Calculated properties

At the r2SCAN+rVV10 with PBEsol's Born charges and ε∞ level, the anatase phase of TiO2 ((100) film at +0.5% biaxial strain, space group Imma, the ideal anatase cell's axes, single domain at 0 K and fixed strain) (remark: this method missed its lab check) shows an out-of-plane dielectric constant between fields of ±1 MV/cm of 54.8, an induced out-of-plane polarisation at a field of 1 MV/cm of 4.77 μC cm⁻² and a capacitive energy density at 1 MV/cm (E ⊥ film plane) of 2.38 J/cm³. According to DFT (PBEsol), oxygen-deficient Al-doped rutile TiO2 (2 Ti-site Al and 1 O vacancy in 8 f.u.) (film orientation: (101), biaxial strain: +1%, configuration: lowest-energy found, space group: P1, axes: ideal rutile, single domain, T: 0 K, strain fixed) (remark: the same calculation in r2SCAN+rVV10 missed its lab check; undoped rutile TiO2 comes out much too soft) has an out-of-plane dielectric constant between fields of ±1 MV/cm of 68.1, an out-of-plane polarization change ΔP⊥ under a field of 1 MV/cm applied in the stiffer sense of 5.73 μC cm⁻² and a capacitive energy density at 1 MV/cm (E ⊥ film plane, stiffer bias direction) of 2.80 J/cm³.